Calculated properties

GdAgCs₂Cl₆ (space group Fm-3m, cubic) by r2SCAN + spin-orbit coupling → μ₀M_spin 0.27 T